Calculated properties

r²SCAN predicts that P in an interstitial position in BaNiGe (Pnma) has a relaxation volume Ω_rel of an interstitial phosphorus atom of 20.1 Å³ and a change in total cell magnetisation on addition of one phosphorus atom of 0.00 Bohr magnetons.